Simulation summary

We ran HSE06 on Al3InP4 in Pmn21, No. 31 and found that its formation enthalpy is -0.63 eV per atom. We ran HSE06 on Y2Sb2B3N3Te6 in P3, No. 143 and found that its calculated VBM–CBM gap is 0.71 eV.